Computed values

[B2GP-PLYP-D3(BJ)//ωB97X-D3(BJ)] dissociative ionization of gaseous SiHBr2I into SiBr2I + H⁺ + 2 e⁻ by electron impact (remark: not checked against measurements): E_th (thermochemical, 0 K) = 17.12 eV
[RPBE//rev-vdW-DF2] CFCCHC(CF2)O on the Al-terminated (001) surface of θ-phase CuAl2 (remark: the same calculation in rev-vdW-DF2 missed its lab check): reaction energy of formation from gaseous H2O, CH4, HF and H2 = 9.32 eV
[RPBE//r2SCAN+rVV10] hydroxylated α-phase Al2O3(0001) with 15.3 bridging OH per nm², after replacing 5.1 OH per nm² with Cl, removal of one surface atom as AlCl3(g), in-plane supercell area: 1.37 nm2 (remark: not checked against measurements; a rebuilt layer, which a real surface needn't reach; an upper bound): removal energy at the easiest site found, with any ligands taken from the surface = 1.40 eV
[LAK with a full core hole on r2SCAN geometries] InGaZnO4 in a low-density amorphous state at 4.75 g/cm³, O atom (neighbours Zn at 1.85 Å (which has 3 O), Ga at 1.86 Å (4 O), In at 2.19 Å (5 O)), undefected host, quenched structure no. 1, broadening width 1 eV, energies corrected to reproduce the experimental peak in ZnO (remark: not checked against measurements; a learned potential made the glass): X-ray absorption cross-section σ at O K-edge peak 1 of 4 = 1.23 Mb, O K-edge XAS intensity at the top of peak 2 of 4 (as a cross section) = 0.74 Mb, O K-edge XANES intensity at the top of peak 3 of 4 (as a cross section) = 0.56 Mb, σ_peak (O K-edge, peak 4 of 4) = 0.44 Mb